First-principles data

We ran r2SCAN on the (221) surface of L12 TiIr3 (space group #221) and found that its surface formation energy is 2.98 J m-2.
We ran HSE06 on stishovite-type BeF2 and found that its calculated lowest direct bandgap is 11.58 eV, its calculated density is 3.38 g/cm^3 and its formation energy with respect to competing phases is 320 meV atom⁻¹. In experiments on BeF2 (amorphous, glass), the density is 1.99 g/cm³.
When Na2LiPS4 (space group #82) is calculated with HSE06, the magnetic moment per atom is 0.00 μB per atom.
When NaZnFeF6 (space group #163) is calculated with r2SCAN+U, the maximum local moment m_max is 4.12 μ_B, the saturation magnetization is 0.00 T and the magnetic energy difference ΔE = E_other − EFM (lowest-energy other order) is -3.3 meV per magnetic atom.
We ran r2SCAN+rVV10 on CsK5Te3 (space group P3m1) and found that its formation energy is -1.19 eV per atom.
When CsAuHg (space group #44) is calculated with r2SCAN+rVV10, the formation energy is -0.24 eV per atom.
We ran r2SCAN+U+rVV10 on FeOBr (space group P21/c) and found that its magnetic moment per atom is 0.00 μB per atom.
We ran r2SCAN+rVV10 on Ge3O4F4 (space group P21/c) and found that its calculated density is 5.31 g/cm^3, its formation energy with respect to competing phases is 10 meV atom⁻¹ and its cohesive energy Ec is 4.67 eV per atom.
When CsAgSiCl6 (space group #4) is calculated with HSE06, the calculated band gap is 3.86 eV.
When AgAl2Cl7 (space group P2/c) is calculated with r2SCAN+rVV10, the calculated density is 2.69 g/cm^3, the formation energy with respect to competing phases is 35 meV atom⁻¹ and the cohesive energy Ec is 3.57 eV per atom.
We ran r2SCAN on NiMnSbO6 (space group #102) and found that its formation energy is -1.53 eV per atom.
We ran r2SCAN on Rb2Co3As2O9 (space group #5) and found that its atomic volume is 14.4 Å³ per atom.
We ran r2SCAN+rVV10 on RbLa3O4F2 (space group #164) and found that its atomic volume is 17.5 Å³ per atom.
We ran r2SCAN on MnRh2Zn (space group Fm-3m) and found that its shear elastic modulus is 83.3 GPa and its Young modulus is 218 GPa.
We ran PBEsol, from the elastic constants on calcite-type AlBO3 (space group R-3c) and found that its polycrystalline longitudinal sound velocity is 10.62 km s⁻¹, its transverse elastic wave velocity vt of the polycrystalline material is 6.29 km s⁻¹ and its elastic Debye temperature is 1028 K.
We ran r2SCAN+U on Rb5Co2O7 (space group Cmce) and found that its bulk modulus of elasticity is 22 GPa, its shear elastic modulus is 8 GPa and its Young modulus is 22 GPa.